First-principles data

Q: What does ωB97M-V/C-PCM//B3LYP-D4 give for the aqueous cleavage of the Si-N bond of Si(NH2)F2-NHSiH3 (a cluster model of silicon nitride) by F⁻ with NH4⁺ (3 further explicit waters, etchant at 1 mol/L, its parts already together, an alternative to the lowest path found, associative path) (remark: this method missed its lab check; the vibrations don't confirm a saddle; ωB97M-V's Si-N barriers are far below those from measured etch rates)?
A: The maximum Gibbs energy rise from the reactants or any minimum to a later transition state at 25 °C is 37.7 kJ/mol.

Task: estimate the B3LYP-D4/C-PCM result for the first intermediate in the aqueous cleavage of the Si-Si bond of Si(OH)3-Si(OH)3 (a cluster model of silicon) by water (3 further explicit waters, in pure water, associative path; at this point: adduct).
Answer: length of the Si–Si bond to the leaving group 2.351 Å

Q: What does r2SCAN+rVV10 give for a gain peak (mostly the C-H stretch of CH3 bonded to N; the 2nd highest in wavenumber of 3 such) in the infrared difference spectrum (after less before, reacting groups only, field normal to the surface, 20 cm-1 line width) of the step SiMe3(NMe2) → SiMe3* + NMe2* on adsorbate-free MgO(100) (cell area 1.4 nm²) (remark: not checked against measurements; the product may have lower forms)?
A: The height-matched single-line IR intensity gained per simulation cell is 160 km/mol.

Q: What does HISS give for an O-vacancy defect close to the Al2O3 (amorphous)/SnO(001) heterointerface (2.7 Å into the amorphous Al2O3 from interface 1, total charge +1, reaction: H in the O vacancy → the vacancy + H on a nearby anion) (remark: one path at one site in one model; an end point may not be fully relaxed; the products have a lower arrangement; not checked against measurements)?
A: The reverse reaction barrier is 0.12 eV and the energy difference between final and initial states, E_f − Ei is 2.33 eV.

Q: What does HSE06 on r2SCAN+rVV10 geometries give for t-Hf0.5Zr0.5O2:Ga (P42/nmc) with 12.5% Ga on the cation sublattice and 3.12% charge-compensating V_O on the O sublattice (coherent with the (001) plane of the polar phase at +2% biaxial strain, in its own most stable orientation, one SQS supercell (Hf14Zr14Ga4O62)) (remark: not checked against measurements; the polar phase is strongly distorted; the tetragonal cell is distorted, and is tetragonal only on average)?
A: The top of the occupied states relative to that of the polar orthorhombic Pca2_1 film, anion-aligned is -0.05 eV and the E_CBM − E_CBM(polar Pca21 film), aligned at the anions is -0.03 eV.

Task: estimate the RPBE on r2SCAN geometries result for Si on N's site in TaN (space group P-62m) (rich limits set by the pure elements or spontaneous vacancies, ignoring other compounds) (remark: not checked against measurements; may not be converged with the cell's size).
Answer: defect formation energy of dissolved Si, Ta-rich chemical potentials, bulk Si reference 3.60 eV and defect formation energy of dissolved Si, N-rich chemical potentials, bulk Si reference 5.57 eV

Task: estimate the r2SCAN result for an O atom (bonded to 2 Ga and 1 Zn; 3.67 Å from the defect) at interstitial H (charge -1; as a hydroxyl; nearest metals Zn at 2.3 Å, Zn at 2.4 Å, Ga at 2.6 Å, Zn at 2.6 Å and In at 3.0 Å) in amorphous In-Ga-Zn-O (In:Ga:Zn = 1:3:6) (remark: such values missed their lab check; a learned potential made the glass; metals trap two of the electrons, and in HSE06 such forms are almost never as stable as charge +1; includes a lasting rearrangement of the glass).
Answer: C_Q(¹⁷O) 5.21 MHz and η (EFG) 0.62

Task: estimate the PBEsol ΔSCF on HSE06 geometries result for an Al atom (bonded to 3 N at 1.87 to 1.90 Å; 1.9 Å from the defect's centre; 6.2 Å into the Al0.25Ga0.75N from the interface at the N face (000-1) of GaN) at an N vacancy (charge 0; spin moment 1 μB; 6.1 Å into the Al0.25Ga0.75N from the interface at the Ga face (0001) of GaN) in a stack of Al0.25Ga0.75N coherently grown on (0001)-oriented GaN (remark: atoms' shifts narrowly missed their lab check; one small model of the interface; the alloy is an ordered stand-in; includes a move of the unpaired electrons, which photoemission may not show; the frozen core made Al's shifts 12% off in test molecules).
Answer: Al 2p chemical shift due to final-state effects, relative to the same atom in the defect-free system -0.59 eV

Q: What does r2SCAN+rVV10 give for a Zr substitutional on Zn in tetragonal ordered Mg0.5Zn0.5Se (space group P-4m2) (chemically ordered alloy) (remark: the spin is unsure)?
A: The no. of unpaired electrons for defect charge +2 is 0.0, the no. of unpaired electrons for defect charge +1 is 1, the no. of unpaired electrons for defect charge 0 is 2, the Zr site-projected magnetic moment inside the PAW augmentation sphere, defect charge +1 is 0.64 μB and the Zr site-projected magnetic moment inside the PAW augmentation sphere, defect charge 0 is 1.20 μB.

Task: estimate the LAK on r2SCAN geometries result for a Zn atom (bonded to 4 O; 3.67 Å from the defect) at an O vacancy with one H 3.8 Å away (charge -1; as H on metal; the missing O was bonded to 2 Ga and 1 Zn; the metals nearest to the vacant site are Zn at 1.7 Å, Ga at 1.8 Å, Zn at 2.1 Å, Zn at 2.4 Å and Zn at 2.8 Å) in amorphous Ga-Zn-O with Ga:Zn = 1:2 (remark: such values missed their lab check; a learned potential made the glass; metals trap two of the electrons, and in HSE06 such forms are almost never as stable as charge +1).
Answer: ⁶⁷Zn quadrupolar coupling constant C_Q -21.4 MHz

Q: What does rev-vdW-DF2 give for Cl elimination from adsorbed SiH3Cl to adsorbed SiH3 on Si-terminated IrSi(011) (lattice axes b < a < c) carrying 7.6 preadsorbed Si/nm² (surface cell area 1.57 nm²) (remark: not checked against measurements; the surface itself rearranges)?
A: The reaction energy at infinite separation of the adsorbed species is -0.91 eV.

Q: What does r2SCAN+rVV10 give for SiHCl3 adsorbed on fluorinated rutile SnO2(110) with 4.7 terminal and 4.7 bridging F per nm² (coverage 0.78 × 10¹⁴ cm⁻², molecular state) (remark: at best metastable, as a reacted form is lower in r2SCAN+rVV10)?
A: The shortest nonbonded Cl···F distance between adsorbate Cl and surface F is 3.02 Å, the largest Si-Cl bond length change, adsorbed minus free molecule is 0.011 Å and the largest Si-H bond length change, adsorbed minus free molecule is 0.000 Å.

Task: estimate the rev-vdW-DF2 result for an ordered monolayer of the amine C4H11N (R-NH2 → RNH2*, R = butyl) on unmodified silver (111) (5.56 molecules/nm², 2 per cell) (remark: this kind of calculation missed its lab check; such changes were mostly too negative; not every molecule is bonded to the surface).
Answer: work-function modification Δϕ due to the coating -1.84 eV

Task: estimate the HSE06 result for P on Se's site beside a vacancy of Se across the layer in free-standing monolayer 2H-WSe2 (remark: a charge is only barely stable; such values missed their lab check).
Answer: transition level ε(1+/0) measured from the VBM 0.10 eV, transition level ε(1+/0) measured down from the CBM 1.97 eV and vacuum-referenced (+1/0) charge transition level -5.37 eV

Q: What does DD-PBE0 on HSE06 geometries give for B on Si's site next to B on Si's site in HfSiO4 (space group I41/amd) (charge -1, spin 1/2, about C1 symmetry) (remark: this charge is never the stable one)?
A: The integrated spin density summed over all B sites is -0.01 electrons, the integrated spin density summed over all Hf sites is -0.02 electrons, the integrated spin density summed over all O sites is 1.03 electrons and the integrated spin density summed over all Si sites is 0.00 electrons.

Task: estimate the optB86b-vdW on r2SCAN geometries result for Y migration by the vacancy mechanism in OsAl (space group Pm-3m) (on Os's site, paired with a vacancy of Os) (remark: the same calculation in r2SCAN missed its lab check; an upper bound).
Answer: activation energy of diffusion at a fixed vacancy concentration 2.50 eV

Q: What does LAK ΔSCF on r2SCAN geometries give for a W atom (bonded to 2 O at 2.18 to 2.26 Å and 10 W at 2.65 to 3.21 Å; 3.6 Å from the defect's centre; in the electrode's outer plane) at F on O's site (1.8 Å into the amorphous Al2O3 from the electrode's outer plane) in a stack of amorphous Al2O3 between W(110) electrodes with 6.2 more O per nm² (remark: atoms' shifts narrowly missed their lab check; one small model of the interface; the stack has a lower, rebuilt form; includes a wider rearrangement of the stack; atoms move off their sites)?
A: The EB(W 4f, with defect) − EB(W 4f, same atom without defect) is -0.52 eV.

Task: estimate the RPBE on r2SCAN geometries result for Ni migration by the vacancy mechanism in TiSi (space group Pnma) (on Si's site, paired with a vacancy of Si, axes b < c < a) (remark: not checked against measurements; an upper bound; activation energies built on it missed their lab check).
Answer: Em along [010] 2.64 eV, Em (3D), upper bound 2.71 eV and E_saddle,max (solute hops) − E_min (solute–vacancy pair) 1.10 eV

Q: What does PBEsol give for Li-Y co-doped wurtzite ZnO with 8.33% Li and 8.33% Y on the cation sites (fully relaxed, single Zn40Li4Y4O48 SQS, single domain) (remark: the same calculation in r2SCAN+rVV10 missed its lab check)?
A: The piezoelectric charge coefficient (d33) is 21.5 pm/V, the piezoelectric charge coefficient (d31) is -9.8 pm/V, the piezoelectric charge coefficient (d15) is -15.3 pm/V and the effective piezoelectric coefficient d33,f of a clamped film along c is 9.81 pm/V.

Task: estimate the r2SCAN+rVV10 on r2SCAN geometries result for the recoil ejection of NH3 from the surface of GaN(0001), with NH2 on three in four of the top Ga atoms and NH3 on the rest (kick along the outward normal to the group NH3 as a whole, which has 1 N-Ga bond to the surface and whose N lies 0.55 Å below the highest atom, 1.05 nm² cell at 0 K) (remark: not checked against measurements).
Answer: unrelaxed removal energy of neutral NH3 (all atoms fixed) 2.57 eV

Task: estimate the PBEsol on r2SCAN geometries result for the recoil ejection of MoF6S2 from the surface of monolayer MoS2 with 5.7 F per nm² added (surface-normal impulse toward the vacuum on all of MoF6S2, linked to the slab by 1 Mo–S bond, its Mo located 2.59 Å below the uppermost atom, 1.40 nm² cell at 0 K) (remark: not checked against measurements).
Answer: unrelaxed removal energy of neutral MoF6S2 (all atoms fixed) 0.72 eV

Q: What does HSE06 on r2SCAN+rVV10 geometries give for Na/In co-doped rocksalt ZnO with 4.17% Na and 4.17% In on the cation sites (fully relaxed, single Zn44Na2In2O48 SQS) (remark: the same calculation in r2SCAN+rVV10 missed its lab check)?
A: The energy relative to the wurtzite phase is 218.0 meV per formula unit.

Task: estimate the r2SCAN result for a Zr atom (bonded to 4 O at 2.08 to 2.35 Å and 1 Ti at 3.72 Å; 1.9 Å from the defect's centre; 2.8 Å into the orthorhombic Hf0.5Zr0.5O2 from the electrode's outer plane that the polarization points towards) at an O vacancy (4.4 Å into the orthorhombic Hf0.5Zr0.5O2 from the electrode's outer plane that the polarization points towards) in a stack of orthorhombic Hf0.5Zr0.5O2 between TiN(111) electrodes (remark: one small model of the interface; the stack's own moments are left out).
Answer: ground-state Bader charge of Zr 1.53 e and number of screening electrons drawn onto the core-hole atom in states within roughly 1 eV of the Fermi energy 0.81

Task: estimate the PBE0-D3(BJ) on r2SCAN+rVV10 geometries result for the reaction Al-O + H2 → Al-H + H-O of one molecule with one Al-O bond in HfAl2O5 in the amorphous state (one representative bond, d(Al–O) = 1.82 Å, forming ∠Al–O–Al = 98° and 132°, attacked Al bound to 5 O, leaving O to 3 Al) (remark: the same calculation in r2SCAN+rVV10 missed its lab check on reaction energies; a learned potential made the glass; other bonds change too; the search is unsure in glasses with a metal; the attacked bond doesn't fully break).
Answer: ΔrE relative to the infinitely separated molecule and glass, negative if exoergic 1.35 eV